{"compound": "tetragonal IrPtSi", "space_group": "P4/nmm, tetragonal", "method": "SOGGA11", "atomic volume [Å³/atom]": 15.1}
{"compound": "triclinic SnSiS2Se2", "space_group": "P1, triclinic", "method": "MACE-MPA-0+D3(BJ) (machine-learned potential)", "atomic volume [Å³/atom]": 22.0}